DFT results

Task: estimate the r2SCAN meta-GGA result for double perovskite La₂LiO₆Ru (+2.4% equibiaxial strain in (001), other strain components zero).
Answer: net spin moment 0.30 μB/atom

Q: What does WC give for Cu₂MnS₄Sb (space group Fmm2, #42) (120° spin spiral)?
A: The net spin moment is 0.00 μB/atom.

Q: What does DFT-LDA give for CoP₂U (space group P4/nmm, #129)?
A: The net spin moment is 0.10 μB/atom.

Q: What does DFT-LDA give for FeMnSe₂ (space group P4̄m2, #115) (uniaxial strain ε = -1.5% along [001])?
A: The net spin moment is 0.77 μB/atom.

Task: estimate the r2SCAN meta-GGA result for Ca₂O₄Rh (space group I4/mmm, #139).
Answer: net spin moment 0.15 μB/atom

Task: estimate the r2SCAN meta-GGA result for Br₆CoPt (space group C2/m, #12) (opposite spins on successive (001) layers).
Answer: net spin moment 0.00 μB/atom

Task: estimate the AM05 result for F₆NaRh (space group R3̄, #148).
Answer: net spin moment 0.25 μB/atom

Q: What does HSE06 hybrid DFT give for O₇Si₂Ti₂ (space group C2/m, #12) (uniaxial strain ε = +2.25% along [010])?
A: The net spin moment is 0.18 μB/atom.

Q: What does r2SCAN meta-GGA give for As₂FeLi₄ (space group Immm, #71)?
A: The net spin moment is 0.47 μB/atom.

Task: estimate the r2SCAN meta-GGA result for Cu₂GdP₂ (space group I4/mmm, #139).
Answer: net spin moment 1.40 μB/atom

Task: estimate the vdW-DF-cx result for MnAgCuAl (space group F-43m) (+2% biaxial strain in the (001) plane).
Answer: net spin moment 0.90 μB/atom

Q: What does DFT (PBEsol) give for Ti3VO8 (space group C222)?
A: The net spin moment is 0.08 μB/atom.

Task: estimate the DFT-LDA result for ReTe₆Zr₂ (space group C2/m, #12) (remark: doubtful).
Answer: net spin moment 0.04 μB/atom

Task: estimate the DFT (PBEsol) result for Fe7Co2 (space group P-3m1) (+1.5% biaxial strain in the (0001) plane).
Answer: net spin moment 2.31 μB/atom

Q: What does r2SCAN meta-GGA give for Cu2CoTiSe4 (space group I-42m)?
A: The net spin moment is 0.38 μB/atom.

Task: estimate the DFT (PBEsol) result for Fe₂O₉RuSr₃ (space group P3̄m1, #164).
Answer: net spin moment 0.65 μB/atom